Calculated properties

formula & space group & case & method & remark & ΔE$_{sub}$ [eV] \\
\hline
Cd2AlBiO6 & R3 & In substituting for Cd (site 2 of 2), 1 in 8 & vdW-DF3-opt2 & - & -1.24 \\
Ga$_{2}$Sr$_{3}$As$_{4}$ & C2/c, monoclinic & La atom occupying a Sr lattice site (La$_{Sr}$) (6-fold site), 1 in 12 & GGA-PBEsol & - & 0.24 \\
Pd$_{5}$MgTe & P4/mmm, tetragonal & Se atom occupying a Te lattice site (Se$_{Te}$), 1 in 4 & HSE & - & 0.47 \\
Ga$_{5}$Ba$_{6}$N & R$\bar{3}$c, rhombohedral & Cd atom occupying a Ga lattice site (Cd$_{Ga}$) (4-fold site), 1 in 10 & PET-MAD-S 1.6 (machine-learned potential) & - & 0.73 \\
PdAu4In2 & Cmmm & Cd substituting for In, 1 in 8 & HSE & - & 0.08 \\
CoTa$_{2}$ & I4/mcm, tetragonal & Ni atom occupying a Co lattice site (Ni$_{Co}$), 1 in 8 & HSE & - & -0.56 \\
NbTiC & R3m, rhombohedral & P atom occupying a C lattice site (P$_{C}$) (site 2 of 2), 1 in 8 & LDA & doubtful: it includes the strain energy of another functional's geometry & 0.82 \\
SnPdY & P31m, trigonal & Pt atom occupying a Pd lattice site (Pt$_{Pd}$) (next to 6 Sn and 3 Y), 1 in 9 & PET-OMat-S (machine-learned potential) & - & -0.32 \\
rhombohedral graphite (C) & - & substitutional Ge impurity (Ge$_{C}$), 1 in 50 & r²SCAN & doubtful: it includes the strain energy of another functional's geometry & 5.52 \\
InPt$_{8}$Ca$_{3}$ & R3m, rhombohedral & Sn atom occupying an In lattice site (Sn$_{In}$), 1 in 4 & optB88-vdW & doubtful: it includes the strain energy of another functional's geometry & 0.65 \\
NaScIn2Cl6 & R3 & Cd substituting for In (site 2 of 2), 1 in 8 & r²SCAN & - & 1.16 \\
WTiZr$_{3}$Si$_{3}$ & P$\bar{6}$c2, hexagonal & Hf atom occupying a Zr lattice site (Hf$_{Zr}$), 1 in 12 & r²SCAN & - & 0.09 \\
Ir$_{2}$Tm & Fd$\bar{3}$m, cubic & Zr atom occupying a Tm lattice site (Zr$_{Tm}$), 1 in 8 & GGA-PBEsol & - & -0.12 \\
Zr3SnN & Cmcm & Ge substituting for Sn, 1 in 6 & optB88-vdW & doubtful: it includes the strain energy of another functional's geometry & -0.52 \\
NiPdGe & P4/nmm, tetragonal & Pb atom occupying a Pd lattice site (Pb$_{Pd}$), 1 in 8 & r²SCAN & - & 3.45 \\
InCuSi$_{2}$O$_{6}$ & R3, rhombohedral & B atom occupying a Si lattice site (B$_{Si}$) (site 1 of 2), 1 in 8 & GGA-PBEsol & - & 3.04 \\
chalcopyrite ZnSiP$_{2}$ & I$\bar{4}$2d, tetragonal & Ni atom occupying a Zn lattice site (Ni$_{Zn}$), 1 in 8 & HSE & doubtful: it includes the strain energy of another functional's geometry & 0.89 \\
Pt$_{3}$Se$_{4}$ & R$\bar{3}$m, rhombohedral & P atom occupying a Se lattice site (P$_{Se}$) (site 2 of 2), 1 in 16 & vdW-DF3-opt1 & - & -0.07 \\
NbTi5Si6 & Immm & As substituting for Si (site 1 of 3), 1 in 12 & GGA-PBEsol & - & 0.16 \\
C15 Co$_{2}$Ti & - & Mo atom occupying a Co lattice site (Mo$_{Co}$), 1 in 16 & HSE & - & -0.60 \\
Y5Ge3C & P63/mcm & As substituting for Ge, 1 in 12 & GGA-PBEsol & - & -1.17 \\
CuBS2 & I-42d & Pd substituting for Cu, 1 in 8 & HSE & doubtful: it includes the strain energy of another functional's geometry & 0.83 \\
A15 SnMo$_{3}$ & - & Mg atom occupying a Mo lattice site (Mg$_{Mo}$), 1 in 24 & r2SCAN+SOC & - & 0.78 \\
AlTa & I4$_{1}$/amd, tetragonal & Ga atom occupying an Al lattice site (Ga$_{Al}$), 1 in 18 & GGA-PBEsol & - & 0.04 \\